formula & symmetry & case & observed & theory & remark & result \\
\hline
TiBe$_3$Cd$_4$Sn$_8$P$_{16}$ & I$\bar{4}$ & - & - & DFT-r2SCAN & - & bulk modulus B$_0$ 70 GPa \\
potassium chlorate(VII) & Pnma & - & density 2.52 g/cm³ (orthorhombic) & r²SCAN+rVV10 & - & calculated density 2.68 g/cm^3; energy relative to competing phases 5 meV atom⁻¹; cohesive energy (E$_{coh}$) 3.07 eV atom⁻¹ \\
Ba$_6$In$_5$N & R$\bar{3}$c & (10$\bar{1}$4) face & - & DFT-r2SCAN & on (10−14), N next to Ba, H to Ba and In & dissociation barrier of adsorbed NH$_3$ (r2SCAN) 0.71 eV; ΔE‡_diss from NH$_3$(g) (r²SCAN) 0.02 eV; E$_{ads}$(dissociated NH$_3$, adjacent fragments, r2SCAN) -1.56 eV; TS energy for NH$_3$ bond scission calculated with the r2SCAN meta-GGA 0.02 eV \\
Sr7Ag8In(AsO4)8 & P1 & - & - & DFT-HSE06 & - & volume 14.7 Å3/atom \\